[r2SCAN+rVV10] Rb2Hg3Sn2F12 (C2/m): V/N = 17 Å3/atom
[DFT (r2SCAN)] RbReO4 (rubidium perrhenate) (I4_1/amd, No. 141): V/N = 20 Å3/atom